Computed values

crystal  space group  system  method  remark  result
adsorbate-free In$_2$O$_3$(111) in the bixbyite structure  -  I atom (bonded to 2 In of the surface) of reacted SiH2I2 (split into H2ISi (on O) and I (on In)), adsorbate coverage of 0.56 per nm²  r²SCAN on r²SCAN+rVV10 geometries  other products may be lower  ground-state q$_{Bader}$(I) -0.52 e; I Bader charge (core-hole state, incl. hole charge) 0.09 e; number of electrons gained by the adsorbate on core-hole formation from Bader analysis, which overestimates the charge transfer 0.36
bare tetragonal SrTiO3(001), SrO-ended  -  ordered monolayer of the thiol C8H18S (R-SH → RS* + H*, R = octyl, H* on a surface anion), 4.95 × 10¹⁴ molecules/cm², 3 per cell  r²SCAN+rVV10 on rev-vdW-DF2 geometries  not checked against measurements; protons moved, so the layer isn't quite the equation's product  energy of reaction per attached molecule starting from the unfunctionalised substrate and the gas (negative if downhill) -1.85 eV
(100)-oriented Si$_{0.5}$Ge$_{0.5}$ with a bare surface (tilted dimers, p(2×2) superstructure)  -  intact adsorbed SiMe3Cl, adsorbate coverage of 0.82 per nm²  r²SCAN on r²SCAN+rVV10 geometries  one random arrangement of the alloy; at best metastable, as a reacted form is lower  vacuum-level shift upon adsorption (vs. the adsorbate-free surface) -1.07 eV
bare W(110)  -  C atom (bonded to O and W, and to 3 W of the surface; C-O 1.27 Å, C-W 2.23 Å, C-surface W 2.08 to 2.65 Å) of intact adsorbed W(CO)6, coverage 0.88 per nm²  r²SCAN ΔSCF on r²SCAN+rVV10 geometries  its lab check passed, but had no case like this; partly dissociated, with a bond stretched by over 18%; at best metastable, as a reacted form is lower  C 1s core-level binding energy relative to E$_F$ (calibrated against one experimental peak) 284.97 eV
fluorinated monoclinic HfO2(-111), with 18.3 F per nm²  -  surface F atom (bonded to 2 Hf; level with the adsorbate-free surface's top heavy atom; one of 2 alike) beside intact adsorbed HfCp(NMe2)3, coverage 0.76 per nm²  r²SCAN+rVV10  the surface is metastable, as it has a lower form; a bond of the surface opens  d$_{min}$(F–Hf) 2.11 angstrom; F-Hf bond length (max) 2.14 angstrom
an extra Mo atom in amorphous Al2SiO5  -  charge +2, Fermi level at mid-gap, mean over cells' lowest sites  DD-PBE0 on r²SCAN geometries  not checked against measurements; a learned potential made the glass  solution energy relative to a free Mo atom -3.97 eV
the gas-phase silylation AlCl3 + Si2Cl6 → Al(SiCl3)Cl2 + SiCl4  -  -  ωB97X-D3(BJ)  -  ΔS$_{rxn}$ at 298 K and 1 bar 9.6 J/(mol K); change in zero-point energy on reaction -0.1 kJ mol⁻¹
(0001) surface of β-Si$_3$N$_4$ bearing 6.0 OH and 6.0 NH per square nanometer  -  band of the Si-O stretch of OH bonded to Si (mixed with the antisymmetric Si-N stretch of NH bonded to two Si; one mode per cell) at the reacting site after the step O-H* + HfCl4 → O-HfCl3* + HCl, 1.5 nm² surface cell  r²SCAN+rVV10  not checked against measurements; the product may have lower forms  infrared band strength per cell for out-of-plane polarisation 25 km/mol
orthorhombic zirconium disilicide (ZrSi$_2$)  Cmcm  dissolved Pd, element-rich limits at μ$_i$ = μ$_i$(pure element) or where a vacancy formation energy reaches zero, other compounds neglected  optB86b-vdW on r²SCAN geometries  the same calculation in r2SCAN missed its lab check  Zr-rich equilibrium activation enthalpy of diffusion via V_Zr, with its most stable site as the zero of energy 11.11 eV; Q (V_Si mechanism, equilibrium, Zr-rich, from the most stable site) 1.59 eV; Q (V_Zr mechanism, equilibrium, Si-rich, from the most stable site) 6.09 eV; Si-rich equilibrium activation enthalpy of diffusion via V_Si, with its most stable site as the zero of energy 2.59 eV
3R-MoS2  R3m  Pt on Mo's site  hybrid DFT (HSE06)  -  zero-phonon line for electron capture in charge state 0 0.76 eV; Franck–Condon shift for electron capture at charge 0 0.07 eV; free-to-bound emission peak (radiative electron capture, initial q = 0) 0.70 eV; emission bandwidth at 300 K for electron capture by a center of charge 0 0.14 eV
gaseous OsF5  -  name: osmium pentafluoride  binary-encounter-Bethe (BEB) theory on G0W0 levels//ωB97X-D3(BJ)  not checked against measurements  Maxwell-averaged electron ionisation rate coefficient ⟨σv⟩ at T$_e$ = 2 eV 3.8e-17 m³/s; Maxwell-averaged electron ionisation rate coefficient ⟨σv⟩ at T$_e$ = 3 eV 5.5e-16 m³/s; Maxwell-averaged electron ionisation rate coefficient ⟨σv⟩ at T$_e$ = 5 eV 5.9e-15 m³/s; Maxwell-averaged electron ionisation rate coefficient ⟨σv⟩ at T$_e$ = 10 eV 4.5e-14 m³/s
reaction Ru(acac)(CO)* → Ru(CO)* + acac* on Al/Ru-terminated RuAl(110)  -  acac: acetylacetonate  rev-vdW-DF2  the saddle has no imaginary mode on a rigid slab  Ru-O separation at the saddle point for the dissociating bond 2.82 angstrom; transition-state net Bader charge of the adsorbate -2.07 e; ZPE correction to the forward barrier -0.01 eV
amorphous multicomponent oxide with In, Ga and Zn cations in a mole ratio of 3:1:1  -  In atom (bonded to 6 O; 3.80 Å from the defect) at interstitial H (charge -1; as a hydroxyl; nearest metals Zn at 2.5 Å, Ga at 2.7 Å, In at 2.7 Å, Zn at 2.7 Å and In at 2.9 Å)  DFT (r2SCAN)  not checked against measurements; a learned potential made the glass; it may ionize in a larger cell; metals trap two of the electrons, and in HSE06 such forms are almost never as stable as charge +1; without the cell's charged background, about 0.2 eV higher per unit of positive charge; with the core hole its sign may differ  initial-state contribution to the In 1s binding energy shift from the average over In atoms in the defect-free film -0.36 eV; initial-state In 1s core-level shift (CLS) from the same atom's binding energy in the pristine structure -0.05 eV
Al3Sc  Pm-3m  L12 structure, in uniaxial strain normal to (111), lateral lattice held  DFT (r2SCAN)  -  d(Al–Al) (most elongated Al–Al bond, tensile strain ε = 15%) 3.182 angstrom; d(Al–Al) (most elongated Al–Al bond, tensile strain ε = 18%) 3.243 angstrom; d(Al–Al) (most elongated Al–Al bond, tensile strain ε = 21%) 3.304 angstrom; d(Al–Al) (most elongated Al–Al bond, tensile strain ε = 24%) 3.365 angstrom
gas-phase dissociation P(NEt2)2(OH)⁺ → P(NEt2)2⁺ + OH  -  -  ωB97M-V//ωB97X-D3(BJ)  not checked against measurements  dissociation energy D_0 2.33 eV
a-GaZnO (Ga:Zn = 1:5)  -  O atom (neighbours Zn at 1.92 Å (which has 4 O), Zn at 1.96 Å (4 O), Zn at 2.04 Å (5 O), Zn at 2.07 Å (4 O)), no defects, quench #3, broadening = 1 eV, energy calibrated to expt. ZnO peak  r²SCAN with a full core hole  such values missed their lab check; a learned potential made the glass  X-ray absorption onset E$_{onset}$ at the O K edge (0.25 Mb criterion) 532.03 eV; centroid energy of the O K-edge absorption spectrum between 528 and 548 eV 538.52 eV; E$_{peak}$ (O K-edge XAS, peak 1 of 2) 535.4 eV; energy of the 2nd of 2 peaks in the O K-edge XANES 545.4 eV
single interstitial Ag atom in a-La$_2$O$_3$  -  charge state q = 0, arithmetic mean over cells  HSE06 on r²SCAN geometries  not checked against measurements; a learned potential made the glass; the glass settles at the lowest site, which raises the barrier; charge or spin leaves the guest in some cells  migration barrier over 10 Å from the lowest-energy site 2.30 eV
hexagonal ruthenium (Ru)  P6$_3$/mmc  Mn-C pair (Mn on Ru's site and interstitial C), separated by 4.50 Å, 1 host atom adjacent to both, 6 Ru around C, 96-site supercell  DFT (r2SCAN)  not checked against measurements; the functionals find different magnetic states  binding energy (positive for attraction) 0.029 eV
amorphous multicomponent oxide with In, Ga and Zn cations in a mole ratio of 10:1:1  -  In atom (bonded to 5 O; to 6 O without the defect; 2.47 Å from the defect) at an O vacancy (charge +2; the missing O was bonded to 2 In and 1 Zn; nearest metals Zn at 1.7 Å, In at 2.5 Å, In at 2.6 Å, In at 3.4 Å and In at 3.5 Å)  DFT (r2SCAN)  such values missed their lab check, which had only other elements; a learned potential made the glass  ¹¹⁵In C_Q 168 MHz; EFG asymmetry parameter η 0.53
zinc oxide (ZnO)  -  $\mathrm{Vac_{Zn}}$–$\mathrm{N_{O}}$ center, spin state with total moment 1 μB for defect charge 0 and 2 μB for defect charge -1, metastable form of the defect at charge 0  DFT (r2SCAN)  one charge is never the lowest (negative U); may be a broken-symmetry spin state; such values missed their lab check  emission bandwidth at 0 K for electron capture by a center of charge 0 0.30 eV
gaseous CrO2Cl(NH2)  -  name: amidochlorodioxochromium  binary-encounter-Bethe (BEB) theory on G0W0 levels//ωB97X-D3(BJ)  not checked against measurements  Maxwell-averaged electron ionisation rate coefficient ⟨σv⟩ at T$_e$ = 2 eV 1.8e-16 m³/s; Maxwell-averaged electron ionisation rate coefficient ⟨σv⟩ at T$_e$ = 3 eV 1.8e-15 m³/s; Maxwell-averaged electron ionisation rate coefficient ⟨σv⟩ at T$_e$ = 5 eV 1.3e-14 m³/s; Maxwell-averaged electron ionisation rate coefficient ⟨σv⟩ at T$_e$ = 10 eV 7.6e-14 m³/s
reaction Pt(CH3)2(CO)2* → Pt(CH3)2(CO)* + CO* on Si-terminated PtSi(011) (axes b < a < c) precovered with 3.8 N(CH3)2 per nm²  -  supercell area of 1.58 nm²  r²SCAN+rVV10//rev-vdW-DF2  the same calculation in rev-vdW-DF2 missed its lab check on clean surfaces' barriers  transition-state energy relative to the adsorbed reactant 0.48 eV; E$_{TS}$ − E(gas-phase reactant) -0.72 eV; coverage-induced shift of the transition-state energy from its clean-surface value, both relative to the gas phase 0.52 eV
rearranged amorphous InGaZnO$_4$ with OH, then modified by adding 0.9 HCl per nm²  -  recoil ejection of Cl from the surface, 1.16 nm² slab at 0 K, outermost Cl launched along the outward normal, 1 bond to substrate In  HSE06 on r²SCAN geometries  not checked against measurements; a learned potential made the glass  vertical dissociation energy for removing a neutral chlorine atom at fixed geometry 4.22 eV
reaction Co(EtCp)* + H* → Co* + EtCpH* on Co/Si-terminated CoSi2(110)  -  EtCpH: 1-ethylcyclopentadiene  r²SCAN+rVV10//rev-vdW-DF2  this method puts whole depositions too far uphill  ΔE$_{rxn}$ (species adsorbed separately) -0.55 eV